First-principles data

Crystal; Space group; Method; Result
RhCu3Al6; P3m1; r²SCAN; "Bader partial charge averaged over Rh sites -3.87 e; Bader partial charge averaged over Cu sites -1.91 e; Bader partial charge averaged over Al sites 1.60 e"
tetragonal Ti2Fe2Pt2GaAl; P-4m2; r²SCAN; "Bader partial charge averaged over Ti sites 1.46 e; Bader partial charge averaged over Fe sites -0.33 e; Bader partial charge averaged over Pt sites -2.18 e; Bader partial charge averaged over Ga sites 0.26 e; Bader partial charge averaged over Al sites 1.84 e"
tetragonal CaHfPt2; P4/mmm; r²SCAN; "Bader partial charge averaged over Ca sites 1.37 e; Bader partial charge averaged over Hf sites 1.90 e; Bader partial charge averaged over Pt sites -1.64 e"
cubic ZrOSe; P2_13; r²SCAN; "Bader partial charge averaged over Zr sites 2.39 e; Bader partial charge averaged over O sites -1.32 e; Bader partial charge averaged over Se sites -1.07 e"
hexagonal BaMnSi3O9; P-6c2; r2SCAN+U; "Bader partial charge averaged over Ba sites 1.71 e; Bader partial charge averaged over Mn sites 2.15 e; Bader partial charge averaged over Si sites 3.33 e; Bader partial charge averaged over O sites -1.54 e"
ReB2-type tungsten diboride; P6_3/mmc; r²SCAN; "Bader partial charge averaged over W sites 1.01 e; Bader partial charge averaged over B sites -0.50 e"
tetragonal Hf3Ni4Bi2Sb2; I-42m; r²SCAN; "Bader partial charge averaged over Hf sites 1.59 e; Bader partial charge averaged over Ni sites -0.77 e; Bader partial charge averaged over Bi sites -0.34 e; Bader partial charge averaged over Sb sites -0.50 e"
tetragonal HgCoCl4; P-42c; r2SCAN+U+rVV10; "Bader partial charge averaged over Hg sites 0.90 e; Bader partial charge averaged over Co sites 1.23 e; Bader partial charge averaged over Cl sites -0.53 e"